First-principles data

CsSmCdSe3 (Cmcm) by hybrid DFT (HSE06) (remark: 4f levels left out) => calculated minimum vertical gap between the valence and conduction bands 3.04 eV, calculated band-gap energy (incl. SOC) 2.92 eV; vs experimental value: band gap 2.47 eV (single crystal, (010) face)
Zn2TiGe (P4/mmm) by DFT (r2SCAN) => lowest E_f (antisite pair) 0.12 eV
RhHfSi (Pnma) by RPBE (remark: −1.34 eV and −1.57 eV on other faces) => DFT-RPBE CO adsorption energy -1.702 eV
ScTeSe (Cmcm) by r2SCAN+rVV10 => bulk elastic modulus 49 GPa
ReHg7Cu16Si8Te24S8 (Cm) by r2SCAN+rVV10 => atomic volume 25 Å³ per atom
Ag7Y2 (Cmcm) by DFT (r2SCAN) => net magnetic moment μ 0.0 μ_B/atom
PbMg(BO3)2 (R-3) by r2SCAN+rVV10 => rigidity modulus 77 GPa, Young's modulus E 197 GPa
Co3Fe3Si2 (R3m) by r2SCAN+rVV10 => atomic volume 11 Å³ per atom
InCd15Se16 (Im-3m) by B3LYP => net magnetic moment μ 0.0 μ_B/atom
GaCu3 (P6_3/mmc), (10-10) surface plane by DFT (r2SCAN) => work function 4.6 eV
Y3GeN2 (P63/mmc), (10-10) surface by r2SCAN+rVV10 => work function 2.7 eV
Cr5W3 (Amm2) by DFT (r2SCAN) => rigidity modulus 126 GPa, Young's modulus E 308 GPa
FeSb2 (Pnnm) by r2SCAN+rVV10 => largest site-resolved magnetic moment 1.98 μ_B, magnetisation μ0M 0.00 T, absolute value of the spin polarization at EF 0.00 %, magnetic energy difference ΔE = E_other − EFM (lowest-energy other order) -6.8 meV per magnetic atom
FeMnLaGe2 (I-4m2) by DFT (r2SCAN) => lowest E_f (antisite pair) 0.07 eV
Ti6ON2 (Pnnm) by r2SCAN+rVV10 => atomic volume 12 Å³ per atom
TaAg3S4 (P-43m), (100) surface plane by DFT (r2SCAN) => γ_surf 0.3 J m-2
ScO (Pmmn), (031) surface plane by DFT (r2SCAN) (remark: on (031), next to Sc) => kinetic barrier to dissociation of surface-bound NH3 with the r2SCAN meta-GGA 0.58 eV, r2SCAN transition-state energy for NH3 dissociation -0.528 eV
cubic perovskite SrFeO3 (Pm-3m) by r2SCAN+U => formation energy per atom -2.2 eV/atom
CoBi7Sb24S48 (P1) by r2SCAN+rVV10 => ρ 4.99 g cm⁻³, signed distance to the hull of all other phases (positive above) 42 meV per atom, cohesive energy per atom 3.28 eV/atom
Al3Co4Fe (P4/mmm), (104) surface plane by RPBE => γ_surf 2.0 J m-2
Hf5CSb3 (P6_3/mcm) by DFT (r2SCAN) => ρ 12.17 g cm⁻³, signed distance to the hull of all other phases (positive above) 52 meV per atom, cohesive energy per atom 5.89 eV/atom, DOS at EF 0.67 per eV per atom
InZn2PN4 (Pmn2_1) by r2SCAN+rVV10 => atomic volume 11 Å³ per atom
Al2ZrGe (I4/mmm) by DFT (PBEsol) => atomic volume 17 Å³ per atom
Gd2GeB2O8 (Pbcn) by r2SCAN+U, at the ground state's structure => estimated depth of the Ce³⁺ 5d level below the conduction band edge 0.31 eV